crystal, space group, method, remark, energy relative to the composition-weighted average of Ti3Sn and Ti3Pb in their Cmcm forms [meV atom⁻¹]
Ti12SnPb3, Imm2, vdW-DF-C09, doubtful: it includes the strain energy of another functional's geometry, 0.539